First-principles data

[r2SCAN ΔSCF on r2SCAN+rVV10 geometries] amorphous SiO2 bearing 4.1 OH groups per square nanometer, C atom (in a molecule with no bond to the surface; bonded to O and Ru; one of 2 alike) of intact adsorbed RuCpEt(CO)2, surface coverage 0.69 nm⁻² (remark: its lab check passed, but had no case like this; one small patch, and a learned potential made the glass; the surface is metastable, as it has a lower form): core-level C 1s binding energy (from the vacuum level of the adsorbate-free surface, calibrated to one measured line) = 292.21 eV